According to HISS, Ti on a lattice site (Ti_C) in cubic diamond (carbon) (N↑ − N↓ equivalent to 1 μB at q = +1 and 0 μB at q = 0) has a configuration coordinate displacement ΔQ for the +1/0 transition of 0.66 amu^½ Å and a largest atom displacement on changing charge state, +1/0 of 0.12 Å.
According to r2SCAN+rVV10, Rh_5 on NH-terminated TiN(111), NH filling every site of the next N layer (lowest-energy isomer identified, without surface reaction) (remark: this method missed its lab check; a much lower form counts as reacted only by a slightly stretched bond; rests on an intact structure that is metastable against reacting with the surface; an idealized termination) has a dissociation energy for loss of one atom as an isolated adatom of 1.62 eV.
According to HSE06 on r2SCAN geometries, InGaZnO4 in the R3m structure with 11.1% Re occupancy of the Zn positions (dopant density 1.4×10²¹ cm⁻³) (crystal with separate Ga and Zn layers, periodic neutral impurities, cell held at the host r2SCAN lattice, point group 1 at the dopant, SOC neglected) (remark: not checked against measurements; another form is close in energy, and other methods may prefer it; one dopant per cell can't show mixed charge states) has a number of free electrons donated by each dopant atom of 1.
At the rev-vdW-DF2 level, CoCl adsorbed on Si-terminated CoSi2(111) precovered with 9.0 Cl per nm² (1.12 nm² cell) (remark: the surface itself rearranges; the layer rearranges into a higher form than its reference, and a lower one may exist; may include a further rebuilding of the surface) shows a Bader charge on the adsorbate (net) of -0.38 e, an adsorbate-induced work function change of -0.23 eV and a highest harmonic vibrational frequency of the adsorbate of 400 1/cm.
According to ωB97X-D3(BJ), an intermediate in the formation of W(OH)4Br and HBr from W(OH)3Br2 and H2O by vapor-phase protonolysis (doublet, whose only reacting bonds are the old H-O and the new W-O) has a relative entropy at 298 K and 1 bar (vs. separated reactants) of -149.0 J/(mol K), a Hirshfeld partial charge summed over the first reactant's atoms of -0.14 e and a spin density summed over the first reactant's atoms of 0.98.
According to r2SCAN+rVV10, perovskite-type BaTiO3 with 2 Na on the Ba sublattice and 1 vacancy on the O sublattice per 8 formula units (lowest-energy configuration found, zero stress, space group Pm, pseudocubic axes with a ≤ b ≤ c) (remark: not checked against measurements; includes local shifts around the defects) has a polar displacement parallel to a averaged over titanium sites of 0.000 Å, a b component of the average Ti polar displacement of 0.063 Å and a mean Ti polar displacement along the c axis of 0.177 Å.
According to PBEsol ΔSCF on HSE06 geometries, a Hf atom (bonded to 6 O at 2.02 to 2.47 Å and 1 H at 2.33 Å; bonded to the added H; 4.5 Å into the amorphous HfO2 from the interface) at interstitial H (charge +1; 5.6 Å into the amorphous HfO2 from the interface) in a stack of a-HfO2/a-In3GaZn2O8 stack (remark: atoms' shifts narrowly missed their lab check; one small model of the interface; the frozen core made Hf's shifts 21% too large in test molecules) has a XPS binding-energy shift of Hf 4f from the same atom's defect-free value of 0.43 eV, an initial-state Hf 4f binding energy shift relative to the same atom in the defect-free structure of 0.44 eV and a final-state term of ΔEB(Hf 4f) relative to the same atom in the defect-free model of -0.01 eV.
According to HSE06, a Sr dopant on an Al site (Sr_Al) in 2H-aluminum nitride (charge +1, spin 1, about Cs symmetry, nucleus: Al with 4 N at 1.85 to 1.94 Å, 1.94 Å from the atom with the most spin, mean of 2 alike) (remark: the isotropic part lacks core polarization) has an isotropic hyperfine parameter a for ²⁷Al of -10.1 MHz and a ²⁷Al anisotropic hyperfine constant b (A∥ = a + 2b) of 0.40 MHz.
At the r2SCAN+rVV10 level, a loss peak (mostly the Si-H stretch of SiH3 bonded to O; the higher in wavenumber of 2 such) in the infrared difference spectrum (after less before, reacting groups only, field normal to the surface, 20 cm-1 line width) of the step O-H* + O-SiH3* → (O)2SiH2* + H2 (earlier: SiH3(NiPr2) binds at O-H and loses NiPr2 as HNiPr2) on amorphous InGaZnO4 with a surface OH density of 6.9 nm⁻² (lateral cell size 1.2 nm²) (remark: not checked against measurements; one small patch, and a learned potential made the glass; the product may have lower forms) shows a magnitude of the negative IR difference peak per cell, as the intensity of one line of equal height of 29 km/mol.
According to TASK on r2SCAN+rVV10 geometries, MoTe2 (2H polytype, P63/mmc) containing 5.4×10²⁰ I atoms per cm³ on 2.08% of its Te lattice sites (layered bulk crystal, periodic neutral dopants, pristine r2SCAN+rVV10 cell, no SOC) (remark: the same calculation in HSE06 missed its lab check) has a m_opt,∥c (undoped host, RBA, matched electron concentration) of 1.23 m₀ and a conductivity effective mass perpendicular to c (pristine host, rigid-band model, same electron density) of 0.603 m₀.
At the PBEsol on HSE06 geometries level, a Re dopant on a Ga site (Re_Ga) in monoclinic gallia (charge +1, spin 3/2, on the Ga site with 6 O at a mean 2.00 Å, about Cs symmetry, nucleus: Ga with 4 O at 1.82 to 1.85 Å, 3.39 Å from the atom with the most spin, mean of 2 alike) shows a ⁶⁹Ga quadrupolar coupling constant CQ of -20.5 MHz and a Voronoi spin population of the atom of 0.008 electrons.
According to HSE06, an N atom (bonded to 1 H at 1.02 Å and 2 Si at 1.75 to 1.89 Å; 3.5 Å from the defect's centre; 1.9 Å into the amorphous Si3N4 from the interface at the N face (000-1) of GaN) at an N vacancy (charge -1; 5.3 Å into the amorphous Si3N4 from the interface at the N face (000-1) of GaN) in a stack of Si3N4/GaN (polar faces) (remark: one small model of the interface) has a ground-state N partial charge from intrinsic atomic orbitals of -0.99 e.
At the transition-state theory on HSE06//r2SCAN+rVV10 level, a single Sb adatom on monolayer 1T-PtS2 (remark: the same calculation in r2SCAN+rVV10 missed its lab check on barriers; assumes that the spin changes freely along the path; functionals disagree on its spin; the prefactor is assumed, and may be tenfold off) shows a site-to-site jump frequency per path along the easiest direction at 25 °C of 3.1e+10 s⁻¹, a site-to-site jump frequency per path along the easiest direction at 100 °C of 1.1e+11 s⁻¹ and a site-to-site jump frequency per path along the easiest direction at 250 °C of 5.3e+11 s⁻¹.
At the HISS level, a P vacancy near the Al2O3/In-terminated InP(001) interface (2.0 Å into InP from interface 1 (cation-terminated top (001) face of InP, in contact with Al2O3)) (remark: one site in one model; includes a wider rearrangement of the stack; the same calculation in HSE06 missed its lab check) shows an ε(+3/+1) − E_VBM, InP of 0.14 eV, an ε(+1/0) − E_VBM, InP of 1.42 eV and an ε(0/-1) − E_VBM, InP of 1.54 eV.
At the PBEsol level, a single Co adatom on Ta(110) with Co in a quarter of its top layer (remark: not checked against measurements; a lower route may have been missed; it's partly embedded in the top layer; functionals disagree on its spin; the added element's arrangement is assumed) shows a ΔE_hop, easy direction of 1.399 eV and an E_exch, barrier for swapping with a top-layer atom of 0.033 eV.
According to r2SCAN on HSE06 geometries, a Fe dopant on a Si site (Fe_Si) in β-silicon carbide (3C polytype, charge 0, spin 2, about C3v symmetry, nucleus: C with 3 Si at 1.86 to 1.89 Å and 1 Fe at 1.97 Å, 1.97 Å from the atom with the most spin, mean of 3 alike) (remark: may be spin-contaminated) has a Voronoi spin population of the atom of 0.138 electrons.
At the PBEsol level, a single Fe adatom at a B step (with a triangular microfacet) of Ti(0001) (remark: the same calculation in r2SCAN+rVV10 missed its lab check on barriers; the adatom is metastable, as it's lower once it enters or rearranges the surface; a lower route may have been missed; functionals disagree on its spin) shows a diffusion barrier for hopping along the lower step edge of 0.237 eV.
At the HSE06 ΔSCF on r2SCAN geometries level, the vacancy–Cl complex (V_Cu–Cl_O) in cuprite dicopper oxide (charge 0, atom: Cl with 3 Cu at 2.15 Å, part of the defect) (remark: such values missed their lab check, which had only other elements) shows a Cl 2p BE shift referenced to the chlorine-on-oxygen defect with charge +1 of -1.69 eV.
At the HSE06 ΔSCF level, an O atom (bonded to 2 Si at 1.63 to 1.64 Å with an angle of 151°; 2.0 Å from the defect's centre; 0.1 Å into the Si from the Si/SiO2 interface at the channel's lower face) at a Si dangling bond (backed by two Si and one O) with added F (charge 0; at the Si/SiO2 interface at the channel's lower face) in a stack of model 2 of the HfO2/SiO2/Si(001) stack (remark: atoms' shifts narrowly missed their lab check; one small model of the interface; includes this model's interface dipole) shows a ΔEB(O 1s) relative to the average inside the defect-free amorphous SiO2 on the upper channel surface of -1.29 eV.
According to ωB97X-D3(BJ), the gas-phase protolysis Pt(CH3)2(cod) + (CH3)2NNH2 → Pt(CH3N(CH3)NH)(CH3)(cod) + CH4 (cod: 1,5-cyclooctadiene) has an internuclear separation of the reacting Pt–C bond in the first reactant of 2.06 Å, a Mayer bond order in reactant 1 of the Pt–C bond involved in the reaction of 0.93, an atomic charge of Pt in the first reactant from Hirshfeld population analysis of 0.36 e, a length of the hydrogen–nitrogen bond that reacts in the second reactant of 1.01 Å and a H–N Mayer bond order in the second reactant (reacting bond) of 0.99.
According to r2SCAN ΔSCF on r2SCAN+rVV10 geometries, a C atom (in C6H14N; bonded to H, N and 2 C; one of 2 alike) of the adsorbed product of the step SiH3(NiPr2) → SiH3* + NiPr2* on bare (0001)-oriented cobalt surface (at a coverage of 1.19/nm²) (remark: its lab check passed, but had no case like this; the product may have lower forms) has a BE(C 1s) relative to the Fermi edge with single-line experimental calibration of 285.19 eV.
At the r2SCAN level, the H interstitial (H_i) in cubic gallium(III) phosphide (spin magnetic moments of 0 and 1 μB in charge states +1 and 0, respectively, metastable in charge state 0) (remark: one charge is never the lowest (negative U); such values missed their lab check) shows an E(q = +1, Req of q = 0) − E(q = +1, Req of q = +1) of 0.32 eV, a S (q = +1, from the q = 0 geometry) of 13, an accepting-mode phonon energy ħΩ for charge state +1, along the +1/0 configuration coordinate of 25 meV, an E(q = 0, Req of q = +1) − E(q = 0, Req of q = 0) of 0.18 eV, a S (q = 0, from the q = +1 geometry) of 8.6 and an accepting-mode phonon energy ħΩ for charge state 0, along the +1/0 configuration coordinate of 19 meV.
According to B3LYP-D4/C-PCM, the oxidative attack of H2O2 on the Al–P bond of the AlCl2(H2O)–PH2 cluster model of AlP in water (microsolvated by 3 additional H2O, c(etchant) = 1 mol/L, oxidation in multiple steps) (remark: this method missed its lab check; the metal has fewer neighbors than in many solids, so may react far more easily than its film; the metal may hold too few waters; ωB97M-V's barriers on metals are below measured ones) has a Gibbs free energy increase at 25 °C between the two points that define the ωB97M-V barrier of 54.9 kJ mol⁻¹.
According to r2SCAN+rVV10, a shorted capacitor of wurtzite AlN (0001) between Pt(111) electrodes (8 cation planes thick, fcc Pt strained to fit the film, abrupt single-domain model, with 1/3 H added for each outermost cation at its top interface, polarized toward the top interface, at the interface that the polarization points away from) (remark: not checked against measurements; an electrode reconstructed) has an area-normalised count of contacts from film nitrogen to electrode platinum of 12.0 per nm², a minimum N(film)–Pt(electrode) interatomic distance d_min of 2.17 Å, an average N(film)–Pt(electrode) contact distance of 2.17 Å, an area-normalised count of contacts from film aluminum to electrode platinum of 28.0 per nm², a minimum Al(film)–Pt(electrode) interatomic distance d_min of 2.77 Å and an average Al(film)–Pt(electrode) contact distance of 3.00 Å.
At the DD-RSH-CAM level, a Ce dopant on a Hf site (Ce_Hf) in HfZrO4 (HZO) (space group Cmmm) (remark: less sure for a partly filled d or f shell; a charge may not be stable; the carriers may be the host's own; not checked against measurements) shows a double acceptor level (-/2-) above Ev of 6.25 eV and a double acceptor level (-/2-) below Ec of 0.27 eV.
At the r2SCAN level, a Si vacancy with added H near the interface of SiO2 on the polar faces of 4H-SiC (0.7 Å into the 4H-SiC from interface 1, the Si face, (0001), of 4H-SiC against SiO2) (remark: one site in one model; includes a wider rearrangement of the stack; its rebonding leaves an atom further out short of a bond; a broken-symmetry spin state; not checked against measurements) shows an energy released on binding a free H atom, with the defect in charge state -1 both before and after of 4.04 eV.
According to r2SCAN, a vanadium dopant on a Zr site in baddeleyite (zirconium oxide) (N↑ − N↓ equivalent to 1 μB at q = 0 and 2 μB at q = -1) (remark: such values missed their lab check) has an E(q = 0, Req of q = -1) − E(q = 0, Req of q = 0) of 0.94 eV, a S (q = 0, from the q = -1 geometry) of 18, an accepting-mode phonon energy ħΩ for charge state 0, along the 0/-1 configuration coordinate of 45 meV, an E(q = -1, Req of q = 0) − E(q = -1, Req of q = -1) of 1.05 eV, a S (q = -1, from the q = 0 geometry) of 21 and an accepting-mode phonon energy ħΩ for charge state -1, along the 0/-1 configuration coordinate of 44 meV.
According to PBEsol, a 6-atom Mo cluster on bare β-Si3N4(0001) (lowest-energy isomer identified, without surface reaction) (remark: the same calculation in r2SCAN+rVV10 missed its lab check; an atom lies within the surface; the intact adatom is only metastable; the program warned about an electronic state; a cluster reacted with the surface in this method; the surface is metastable, as it has a lower form; the flat form isn't level) has an Eb = [n E_adatom/slab − E_cluster/slab − (n − 1) E_slab]/n of -0.06 eV and a dissociation energy for loss of one atom as an isolated adatom of -0.17 eV.
At the r2SCAN on r2SCAN+rVV10 geometries level, a free-standing wurtzite (P6_3mc) AlN(10-10) slab with 6 cation layers (3x2 cell, bare film, Y-doped at 1 Al sites, cell area 92 Å², dopants in the central layers) (remark: not checked against measurements) shows a solution energy (taking up rock-salt YN and giving off wurtzite AlN) of 2.156 eV per Y and a doping-induced change in vacuum-level offset (absolute value) of 0.08 eV.
According to r2SCAN+rVV10, the reaction SiH2Cl2(g) → SiHCl2* + H* (dissociative adsorption) at neighbouring atoms of two dimers in one row (bare Si and bare Si) on bare Si(001)-2×1 surface (2.36 nm² slab cell) (remark: this method missed its lab check on barriers; the path was followed in a higher electronic state) has an Ea from the adsorbed state of 0.36 eV and an overall barrier height, largest energy difference between any state and a later, higher one of 0.36 eV.
According to r2SCAN, an O atom (bonded to 1 In and 2 Zn; 2.72 Å from the defect) at an O vacancy (charge +2; the missing O was bonded to 2 Ga and 2 Zn; nearest metals Ga at 1.9 Å, Zn at 2.4 Å, Ga at 2.4 Å, Zn at 2.5 Å and Zn at 3.6 Å) in amorphous phase of In-Ga-Zn-O with 2:1:3 cation stoichiometry (remark: not checked against measurements; a learned potential made the glass; includes a lasting rearrangement of the glass; without the cell's charged background, about 0.2 eV higher per unit of positive charge; with the core hole its sign may differ) has an O 1s XPS binding energy shift (initial-state approximation) referenced to the mean of all O sites in the defect-free film of -0.42 eV and an initial-state oxygen 1s core-electron binding energy minus that of the same atom without the defect of 0.26 eV.
At the LAK on r2SCAN geometries level, a Ga atom (bonded to 5 O; 3.30 Å from the defect) at interstitial H (charge -1; as H on metal; nearest metals Zn at 1.7 Å, Ga at 1.7 Å, Ga at 3.2 Å, Ga at 3.3 Å and Ga at 3.4 Å) in amorphous Ga-Zn mixed oxide with a molar Ga-to-Zn ratio of 2:1 (remark: such values missed their lab check; a learned potential made the glass; usually not the lowest form at this charge; includes a lasting rearrangement of the glass) shows a C_Q (e²qQ/h) of ⁷¹Ga of 14.8 MHz.